Simulation summary

Crystal	Functional	d(Mo–N) in the adsorbate [Å]	d(N–H) in the adsorbate [Å]	d(Mo–O) in the adsorbate [Å]
MoO(HCl)(NH2)Cl2 adsorbate on the mixed molybdenum/nitrogen termination of beta-Mo2N(001)	rev-vdW-DF2	2.12	1.02	1.89